Simulation summary

DFT-PBE predicts that the (100) surface of AuSn2 in Pbca (6.9 Å film) has an average DOS within approximately ±0.2 eV of the Fermi level of 0.477 states/eV per atom. DFT-PBE gives Fe3Co2Ni in #123 an average DOS within approximately ±0.2 eV of the Fermi level of 1.028 states/eV per atom, an electron spin polarization in an energy window around E_F of -71.53 % and a max. atomic spin moment m_s of 2.817 μB. DFT-PBEsol gives the MnP-type tungsten phosphide (001) surface in #62 (9.3 Å thick film) an average DOS within approximately ±0.2 eV of the Fermi level of 0.544 states/eV per atom. DFT-PBE predicts that the SrNi2Ge2 (101) surface in #139 (11.5 Å thick film) has an average DOS within approximately ±0.2 eV of the Fermi level of 0.665 states/eV per atom. optB86b-vdW predicts that TiMoGe2Si2 in #5 has an average DOS within approximately ±0.2 eV of the Fermi level of 0.459 states/eV per atom. DFT-PBEsol predicts that the ordered PtGe0.5Si0.5 (010) surface in #26 (18.3 Å thick film) has an average DOS within approximately ±0.2 eV of the Fermi level of 0.377 states/eV per atom. DFT-PBEsol gives the V3B4 (100) surface in #71 (5.9 Å thick film) an average DOS within approximately ±0.2 eV of the Fermi level of 0.525 states/eV per atom. DFT-PBE gives MnP-type PdSi in Pnma an average DOS within approximately ±0.2 eV of the Fermi level of 0.236 states/eV per atom. DFT-PBEsol predicts that the (10-10) surface of TaNbC2 in P-3m1 (8.1 Å film) has an average DOS within approximately ±0.2 eV of the Fermi level of 0.390 states/eV per atom. revPBE gives the MoFeGa (100) surface in #107 (4.3 Å thick film) (remark: doubtful) an average DOS within approximately ±0.2 eV of the Fermi level of 1.343 states/eV per atom. DFT-PBE predicts that the face-centered cubic gold (001) surface (6.1 Å thick film) has an average DOS within approximately ±0.2 eV of the Fermi level of 0.317 states/eV per atom. optB88-vdW gives the ZrGeSi (010) surface in #43 (9.1 Å thick film) an average DOS within approximately ±0.2 eV of the Fermi level of 0.585 states/eV per atom. optB86b-vdW gives the ordered W0.5Mo0.5InAs (010) surface in #12 (8.3 Å thick film) an average DOS within approximately ±0.2 eV of the Fermi level of 0.640 states/eV per atom. r²SCAN+rVV10 gives the (110) surface of Ti4AgCu in P4/mmm (4.1 Å film) an average DOS within approximately ±0.2 eV of the Fermi level of 1.562 states/eV per atom. DFT-PBE gives the ordered Si1.5Ge0.5C (100) surface in #119 (4.9 Å thick film) an average DOS within approximately ±0.2 eV of the Fermi level of 0.342 states/eV per atom. DFT-PBEsol predicts that a (001) film of indium (roughly 12 Å in thickness, outermost In sites occupied by Fe) (remark: doubtful) has an average DOS within approximately ±0.2 eV of the Fermi level of 0.966 states/eV per atom.